According to r2SCAN with semicore states, an O atom (bonded to 1 In and 3 Zn at 1.95 to 2.12 Å) in a-In–Ga–Zn–O with cation ratio In:Ga:Zn = 1:1:2 (defect-free, quenched sample 3) (remark: such values missed their lab check; a learned potential made the glass) has a ¹⁷O QCC (C_Q) of 1.17 MHz.